Formula; Case; Theory; Remark; Total spin magnetization in charge state +2 [μ_B]; Highest Hirshfeld atomic spin density, on N, q = +2 [μ_B]
an O vacancy with 2 N in place of 2 O beside it near the interface of amorphous Al2O3 on amorphous In3GaZn2O8; 0.4 Å into the amorphous In3GaZn2O8 from interface 1; HSE06; "one site in one model; a broken-symmetry spin state"; 0.00; -0.82